[PET-OMat-S (machine-learned potential)] WTa3O8 (Cmmm), +3% biaxial strain in the (001) plane: cell volume per atom = 13 Å³ per atom
[PBEsol] Mn3Fe3Ga2 (#38), +3% equibiaxial strain in (010): magnetization M = 1.2 μ_B/atom
[PBE] SbBN2 (#59): density of electronic states g(E) within roughly 0.2 eV on either side of the Fermi level = 0.281 states/eV per atom
[PBEsol] MnFeAs (#129), +1% equibiaxial strain in (001): magnetization M = 0.0 μ_B/atom
[r²SCAN+D3(BJ)] copper(II) diselenite (#15), +0.75% equibiaxial strain in (010) (remark: not the ground state): magnetization M = 0.1 μ_B/atom
[SevenNet-0 (machine-learned potential)] TiGe2O6 (#21) (remark: without LO-TO splitting): ω_max(Γ) = 974 cm-1
[rev-vdW-DF2] WVSeTe3 (#156), -1.2% equibiaxial strain in (0001): theoretical E_gap = 0.0 eV
[rSCAN] Ru5Ir (#155) (remark: doubtful: it includes the strain energy of another functional's geometry): formation enthalpy = 0.0 eV/atom
[PBE+D3(BJ)] TiMo2VTe8 (#6): a = 6.435 Å, b lattice parameter = 3.441 Å, cell length c = 12.98 Å, ρ = 7.576 g/cc, mean nearest-neighbour distance = 2.710 Å, lattice parameter β (conventional cell) = 90.68 °
[MACE-MPA-0 (machine-learned potential)] LaBiIn2O6 (#164): incompressibility = 126 GPa
[PBEsol] Ba2SrSeO6 (#148), fixed Ba2SrTeO6 cell: frequency of the lowest Γ-point optical mode (negative values denote imaginary frequencies) = 49.01 cm-1, ⟨ε∞⟩ = 4.170, direction-averaged n(0) = 2.042, ne − no = 0.001
[PBE+U] lithium nickel borate (#9): magnetization M = 0.3 μ_B/atom
[LDA] In2TeS (#8) (remark: doubtful: it includes the strain energy of another functional's geometry): total energy with respect to the Pmn21-ordered phase = -8.483 meV per atom
[PW91] Hf2TiC3 (#164): density of electronic states g(E) within roughly 0.2 eV on either side of the Fermi level = 0.146 states/eV per atom
[PBEsol] Mg2TiSiO6 (#146): ρ = 3.860 g/cc, mean nearest-neighbour distance = 1.856 Å, a = 4.921 Å, cell length c = 13.57 Å, average of the 6 shortest interatomic distances from the Ti site = 1.965 Å
[PBEsol] CdZnHf4O10 (#38) (remark: doubtful): hole eff. mass (directional harmonic avg.) = 2.371 m0
[PBE] clinoenstatite-type magnesium metagermanate: average electron effective mass = 0.36 m0
[LDA] Sr2HfSiO6 (#225): theoretical smallest valence-to-conduction band gap at the same k-point = 4.160 eV
[PBEsol] TaSi5C2Ge4 (Pm): ρ = 5.489 g/cc, mean nearest-neighbour distance = 2.126 Å, a = 6.931 Å, b lattice parameter = 3.024 Å, cell length c = 9.270 Å, lattice parameter β (conventional cell) = 98.05 °
[LDA] MgZnO2 (#156), +3% equibiaxial strain in (11-20), other strain components zero: energy relative to the unstrained structure = 18.49 meV per atom, mean in-plane normal stress in the tension-positive convention = 8.161 GPa
[GFN1-xTB (tight binding)] MoSSe (#187) (remark: doubtful: it relaxed to a cell whose proportions differ from the given one's by over 8%): cell volume per atom = 19 Å³ per atom
[LDA] SnSiSb2 (R3m): theoretical E_gap = 0.0 eV
[HSE06@PBE] Li2NbBiO6 (#146), -1.5% equibiaxial strain in (0001), other strain components zero: theoretical smallest valence-to-conduction band gap at the same k-point = 3.071 eV
[PBE+D3(BJ)] PbSnCl6 (#146): ρ = 3.803 g/cc, mean nearest-neighbour distance = 2.524 Å, a = 6.929 Å, cell length c = 16.97 Å, average of the 2 shortest interatomic distances from the Cl site = 2.695 Å